Calculated properties

clean c-TaN(100) with a distorted structure, surface Ta atom (bonded to 5 N, and to C of the adsorbate; 0.6 Å below the adsorbate-free surface's top heavy atom; one of 2 alike) beside reacted CF (split into C (on N and Ta) and F (on Ta)), coverage 0.65 per nm² / PBEsol ΔSCF on r2SCAN+rVV10 geometries (remark: its lab check passed, but had no case like this; the thin slab distorts; the surface is metastable, as it has a lower form; the slab is probably too thin, so it may be 0.4 eV off; other products may be lower) / XPS chemical shift of Ta 4f7/2 from the substrate component -0.10 eV